Calculations on a Ga vacancy near the interface of amorphous HfO2 on amorphous InGa3Zn2O8 (3.0 Å into the amorphous InGa3Zn2O8 from interface 1) with r²SCAN (remark: one site in one model; a metastable level in HSE06; the glass itself may hold the carrier; includes a wider rearrangement of the stack; the same calculation in HSE06 missed its lab check) yield a transition level above valence band of amorphous InGa3Zn2O8 (0/-1) of 1.48 eV and a transition level above valence band of amorphous InGa3Zn2O8 (-1/-3) of 1.19 eV.
Calculations on near-interface oxygen vacancy in a-Al2O3/a-InGa3Zn2O8 (site with 2 Ga and 1 In neighbors in amorphous InGa3Zn2O8, 4.0 Å away from interface 1) with HSE06 (remark: one site in one model; a metastable level; the glass itself may hold the carrier; a nearby site is lower; a lower state of another sort isn't counted; not converged with the cell's size; a lower structure may be missing; this method missed its lab check) yield a transition level above valence band of amorphous InGa3Zn2O8 (+2/+1) of 2.74 eV, a transition level below conduction band of amorphous InGa3Zn2O8 (+2/+1) of 0.12 eV, a transition level above valence band of amorphous Al2O3 (+2/+1) of 2.50 eV and a transition level below conduction band of amorphous Al2O3 (+2/+1) of 2.94 eV.